First-principles data

Within r²SCAN, an O atom (bonded to 1 In and 2 Ga; 3.67 Å from the defect) at an O vacancy (charge +2; the missing O was bonded to 2 In and 1 Ga; nearest metals In at 2.1 Å, Ga at 2.5 Å, In at 2.6 Å, In at 3.2 Å and In at 3.3 Å) in amorphous In-Ga-O with In:Ga = 1:1 (remark: such values missed their lab check; a learned potential made the glass; includes a lasting rearrangement of the glass) is found to have a ¹⁷O C_Q of 6.81 MHz and a quadrupolar asymmetry of 0.12. An O atom (bonded to 1 Ga and 3 Zn; 2.94 Å from the defect) at interstitial H (charge -1; as H on metal; nearest metals Zn at 1.7 Å, Zn at 1.8 Å, Zn at 2.7 Å, Zn at 3.1 Å and Zn at 3.2 Å) in In-Ga-Zn oxide (amorphous, 5:1:6 metal atomic ratio) was studied in LAK on r2SCAN geometries (remark: such values missed their lab check; a learned potential made the glass; usually not the lowest form at this charge), where its ¹⁷O C_Q equals -3.41 MHz. An O atom (bonded to 2 In, 1 Ga and 1 Zn; 3.55 Å from the defect) at interstitial H (charge -1; as H on metal; nearest metals Ga at 1.6 Å, Zn at 1.8 Å, Ga at 2.9 Å, In at 3.0 Å and Ga at 3.2 Å) in amorphous InGaZnO4 was studied in r²SCAN (remark: such values missed their lab check; a learned potential made the glass; usually not the lowest form at this charge), where its ¹⁷O C_Q equals -4.22 MHz and its quadrupolar asymmetry equals 0.45. Within LAK on r2SCAN geometries, an O atom (bonded to 3 In; 2.70 Å from the defect) at interstitial H (charge -1; as H on metal; nearest metals In at 1.7 Å, In at 2.1 Å, Zn at 2.5 Å, In at 3.2 Å and In at 3.4 Å) in In-Ga-Zn oxide (amorphous, 2:1:1 metal atomic ratio) (remark: such values missed their lab check; a learned potential made the glass; usually not the lowest form at this charge; includes a lasting rearrangement of the glass) is found to have a ¹⁷O C_Q of 4.16 MHz. Within HSE06 on r2SCAN geometries, an O atom (bonded to 2 Ga and 1 Zn; 3.98 Å from the defect) at interstitial H (charge -1; as a hydroxyl; nearest metals Zn at 2.3 Å, Ga at 2.4 Å, Ga at 2.4 Å, In at 2.8 Å and In at 3.2 Å) in In-Ga-Zn oxide (amorphous, 1:3:2 metal atomic ratio) (remark: such values missed their lab check; a learned potential made the glass; metals trap two of the electrons, and in HSE06 such forms are almost never as stable as charge +1; includes a lasting rearrangement of the glass) is found to have a ¹⁷O C_Q of 5.67 MHz. An O atom (bonded to 1 In, 1 Ga and 1 Zn; 3.56 Å from the defect) at interstitial H (charge -1; as a hydroxyl; nearest metals In at 2.5 Å, In at 2.6 Å, Zn at 2.6 Å, Zn at 2.8 Å and In at 2.9 Å) in In-Ga-Zn oxide (amorphous, 1:1:2 metal atomic ratio) was studied in r²SCAN (remark: such values missed their lab check; a learned potential made the glass; metals trap two of the electrons, and in HSE06 such forms are almost never as stable as charge +1), where its ¹⁷O C_Q equals 4.75 MHz and its quadrupolar asymmetry equals 0.60. Within r2SCAN with semicore states, an O atom (bonded to 3 In and 1 Zn at 1.91 to 2.26 Å) in amorphous In-Zn-O with In:Zn = 1:1 (pristine, quenched model 4) (remark: such values missed their lab check; a learned potential made the glass) is found to have a ¹⁷O C_Q of 2.05 MHz. Within LAK on r2SCAN geometries, an O atom (bonded to 1 In and 2 Ga at 1.86 to 2.22 Å) in In-Ga-Zn oxide (amorphous, 1:2:1 metal atomic ratio) (pristine, quenched model 2) (remark: such values missed their lab check; a learned potential made the glass) is found to have a ¹⁷O C_Q of 4.63 MHz. An O atom (bonded to 2 In and 1 Ga; 3.34 Å from the defect) at interstitial H (charge -1; as H on metal; nearest metals In at 1.8 Å, In at 2.5 Å, In at 2.9 Å, Zn at 3.3 Å and Zn at 3.5 Å) in In-Ga-Zn oxide (amorphous, 4:1:1 metal atomic ratio) was studied in r²SCAN (remark: such values missed their lab check; a learned potential made the glass; usually not the lowest form at this charge; includes a lasting rearrangement of the glass; the sign means little, as η is near 1), where its ¹⁷O C_Q equals -2.68 MHz and its quadrupolar asymmetry equals 0.91. Within r²SCAN, an O atom (bonded to 3 In; 3.60 Å from the defect) at interstitial H (charge -1; as a hydroxyl; nearest metals In at 2.6 Å, In at 2.8 Å, In at 2.9 Å, Ga at 3.0 Å and In at 3.1 Å) in In-Ga-Zn oxide (amorphous, 2:2:1 metal atomic ratio) (remark: such values missed their lab check; a learned potential made the glass; the structure isn't a minimum in HSE06; metals trap two of the electrons, and in HSE06 such forms are almost never as stable as charge +1; includes a lasting rearrangement of the glass) is found to have a ¹⁷O C_Q of 5.01 MHz and a quadrupolar asymmetry of 0.35. An O atom (bonded to 3 In; 3.94 Å from the defect) at an O vacancy holding two H (charge 0; as two H on metals; the missing O was bonded to 2 In and 1 Zn; nearest metals In at 2.1 Å, In at 2.1 Å, Zn at 2.2 Å, In at 3.2 Å and Zn at 3.2 Å) in In-Ga-Zn oxide (amorphous, 5:1:3 metal atomic ratio) was studied in r²SCAN (remark: such values missed their lab check; a learned potential made the glass), where its ¹⁷O C_Q equals 2.35 MHz and its quadrupolar asymmetry equals 0.06. Within LAK on r2SCAN geometries, an O atom (bonded to 2 In and 1 Ga; 3.40 Å from the defect) at an O vacancy (charge 0; the missing O was bonded to 2 In and 1 Ga; nearest metals Ga at 1.6 Å, In at 2.2 Å, In at 2.6 Å, Ga at 3.0 Å and In at 3.6 Å) in amorphous In-Ga-O with In:Ga = 3:1 (remark: such values missed their lab check; a learned potential made the glass) is found to have a ¹⁷O C_Q of 4.19 MHz. Within HSE06 on r2SCAN geometries, an O atom (bonded to 2 In, 1 Ga and 1 Zn at 1.90 to 2.15 Å) in In-Ga-Zn oxide (amorphous, 3:1:2 metal atomic ratio) (pristine, quenched model 3) (remark: such values missed their lab check; a learned potential made the glass) is found to have a ¹⁷O C_Q of 1.34 MHz. Within r²SCAN, an O atom (bonded to 1 In, 1 Ga and 2 Zn; 3.36 Å from the defect) at an O vacancy holding two H (charge 0; as two H on metals; the missing O was bonded to 1 In and 2 Zn; nearest metals Zn at 2.2 Å, In at 2.2 Å, Zn at 2.4 Å, In at 2.9 Å and Zn at 3.2 Å) in amorphous In-Ga-Zn oxide (In:Ga:Zn = 2:1:3) (remark: such values missed their lab check; a learned potential made the glass) is found to have a ¹⁷O C_Q of 2.15 MHz and a quadrupolar asymmetry of 0.67. Within LAK on r2SCAN geometries, an O atom (bonded to 3 Ga; 2.20 Å from the defect) at an O vacancy holding two H (charge +2; as one H on metal and a hydroxyl; the missing O was bonded to 4 Ga; nearest metals Ga at 1.8 Å, Ga at 2.1 Å, Ga at 2.2 Å, Ga at 2.4 Å and Ga at 3.3 Å) in amorphous Ga2O3 (remark: such values missed their lab check; a learned potential made the glass) is found to have a ¹⁷O C_Q of 4.70 MHz. An O atom (bonded to 2 In and 2 Zn; 3.80 Å from the defect) at interstitial H (charge -1; as a hydroxyl; nearest metals Zn at 2.5 Å, Zn at 2.6 Å, In at 2.6 Å, In at 2.6 Å and In at 2.8 Å) in amorphous In-Zn-O with In:Zn = 2:1 was studied in LAK on r2SCAN geometries (remark: such values missed their lab check; a learned potential made the glass; it may ionize in a larger cell; metals trap two of the electrons, and in HSE06 such forms are almost never as stable as charge +1; includes a lasting rearrangement of the glass), where its ¹⁷O C_Q equals -2.86 MHz. Within r²SCAN, an O atom (bonded to 3 Zn at 1.88 to 1.91 Å) in In-Ga-Zn oxide (amorphous, 1:1:4 metal atomic ratio) (pristine, quenched model 2) (remark: such values missed their lab check; a learned potential made the glass) is found to have a ¹⁷O C_Q of 3.95 MHz and a quadrupolar asymmetry of 0.43.